## wz-Al0.67Sc0.33N with a cation-site B concentration of 2.08%, zero pressure, one Al31Sc16BN48 SQS, single-domain state
HSE06 results
remark: not checked against measurements
elastic constant C11: 310 GPa
elastic constant C12: 148 GPa
elastic constant C13: 134 GPa
elastic constant C33: 205 GPa
elastic constant C44: 106 GPa

## Hf0.5Zr0.5O2 (polar orthorhombic Pca2₁) doped with Ba on 3.12% of the cation sublattice and charge-balanced by vacancies on 1.56% of O sites, (001) thin film under +2% epitaxial strain, equal biaxial, one Zr16Hf15BaO63 SQS supercell, single-domain, Cartesian 1 along the longest lattice vector of the polar cell, 3 along +P with fluorite as the zero of polarization
r2SCAN+rVV10 results
remark: not checked against measurements
elastic constant C11: 239 GPa
elastic constant C22: 339 GPa
elastic constant C33: 335 GPa
elastic constant C23: 100 GPa
elastic constant C13: 65 GPa
elastic constant C12: 67 GPa

## polar orthorhombic (Pca21) HfO2 with La on 6.25% of the cation sites and Ta on 6.25% of the cation sites, 0 GPa, Hf28La2Ta2O64 quasirandom supercell, single configuration, single domain, 1-axis on the long axis, 3-axis on the polarization vector as defined from cubic fluorite
r2SCAN results
remark: not checked against measurements
elastic constant C11: 342 GPa
elastic constant C22: 396 GPa
elastic constant C33: 382 GPa
elastic constant C23: 132 GPa
elastic constant C13: 102 GPa
elastic constant C12: 136 GPa

## wz-Al0.75Sc0.25N with a cation-site La concentration of 8.33%, zero pressure, one Al32Sc12La4N48 SQS, single-domain state
r2SCAN+rVV10 results
remark: not checked against measurements
elastic constant C11: 270 GPa
elastic constant C12: 142 GPa
elastic constant C13: 118 GPa
elastic constant C33: 234 GPa
elastic constant C44: 82 GPa

## polar orthorhombic (Pca21) HfO2 with Nd on 6.25% of the cation sites and compensating vacancies on 1.56% of the O sites, (111) film at 0% biaxial strain, one quasi-random Hf30Nd2O63 cell, single domain, axis 1 the long one and 3 along the polarization as counted from fluorite
PBEsol results
remark: not checked against measurements
elastic constant C11: 359 GPa
elastic constant C22: 370 GPa
elastic constant C33: 366 GPa
elastic constant C23: 124 GPa
elastic constant C13: 113 GPa
elastic constant C12: 142 GPa

## polar orthorhombic (Pca21) HfO2 with La on 6.25% of the cation sites and Ta on 6.25% of the cation sites, (001) thin film under +2% epitaxial strain, equal biaxial, one Hf28La2Ta2O64 SQS supercell, single-domain, Cartesian 1 along the longest lattice vector of the polar cell, 3 along +P with fluorite as the zero of polarization
LDA results
remark: not checked against measurements
elastic constant C11: 287 GPa
elastic constant C22: 374 GPa
elastic constant C33: 344 GPa
elastic constant C23: 119 GPa
elastic constant C13: 89 GPa
elastic constant C12: 100 GPa

## wz-GaN with a cation-site Gd concentration of 50%, zero pressure, one Ga24Gd24N48 SQS, single-domain state
r2SCAN+rVV10 results
remark: not checked against measurements
elastic constant C11: 163 GPa
elastic constant C12: 112 GPa
elastic constant C13: 114 GPa
elastic constant C33: 171 GPa
elastic constant C44: 55 GPa

## ZrO2 (polar orthorhombic Pca2₁) doped with In on 6.25% of the cation sublattice and charge-balanced by vacancies on 1.56% of O sites, 0 GPa, Zr30In2O63 quasirandom supercell, single configuration, single domain, 1-axis on the long axis, 3-axis on the polarization vector as defined from cubic fluorite
r2SCAN results
remark: not checked against measurements
elastic constant C11: 339 GPa
elastic constant C22: 377 GPa
elastic constant C33: 380 GPa
elastic constant C23: 128 GPa
elastic constant C13: 104 GPa
elastic constant C12: 135 GPa